First-principles data

[r²SCAN+rVV10] α-cristobalite SiO2(101) at a single-silanol coverage of 4.9 groups/nm², etch step (*NH)Si(CH3)3 + HF(g) → *NH2 + SiF(CH3)3(g) (HF breaking the last Si-N back bond), A_cell = 1.63 nm² (remark: the saddle covers only a later part of the step): vibrational zero-point correction to ΔE‡ with respect to the pre-reaction adsorption complex = 0.06 eV, ZPE(TS) − ZPE(separated reactants) = 0.15 eV